Simulation summary

[HSE06 on r2SCAN geometries] InP (F-43m), interstitial Cu at the In core of the Lomer edge dislocation, Burgers vector 1/2⟨110⟩, line along ⟨110⟩, glide plane (001), core structure: 5/7 ring, one defect per 16.7 Å of line (remark: the same calculation in r2SCAN missed its lab check in Si; includes the potential of a charged line, which depends on the cell; the crystal between the cell's cores is strongly sheared): binding energy to the dislocation (positive if they attract, Fermi level 0.59 eV above the valence band) = 0.61 eV, binding energy to the dislocation (positive if they attract, Fermi level 0.91 eV above the valence band) = 0.61 eV
[DFT (r2SCAN)] cubic GaAs (F-43m), As-site Sb in the core of the 90° As-core Shockley partial, Burgers vector 1/6⟨112⟩, line along ⟨110⟩, glide plane (111), core structure: glide set, with the double-period reconstruction, one defect per 16.0 Å of line (remark: this method missed its lab check in Si): binding energy to the dislocation (positive if they attract, charge 0) = 0.35 eV
[HSE06 on r2SCAN geometries] cubic Si (Fd-3m), interstitial Ta at the perfect 60° dislocation, Burgers vector 1/2⟨110⟩, line along ⟨110⟩, glide plane (111), core structure: glide set, with a 5/7 ring and its core atoms paired along the line, one defect per 15.4 Å of line (remark: the same calculation in r2SCAN missed its lab check): binding energy to the dislocation (positive if they attract, Fermi level at mid-gap, charge +1 at the core and 0 in the bulk) = 0.90 eV, binding energy to the dislocation (positive if they attract, charge +1) = 0.92 eV, binding energy to the dislocation (positive if they attract, charge 0) = 0.73 eV
[DFT (r2SCAN)] SiC (F-43m), P on C's site at the Si core of the Lomer edge dislocation, Burgers vector 1/2⟨110⟩, line along ⟨110⟩, glide plane (001), core structure: 5/7 ring, one defect per 12.3 Å of line (remark: this method missed its lab check in Si; the crystal between the cell's cores is strongly sheared): binding energy to the dislocation (positive if they attract, charge +1) = 3.19 eV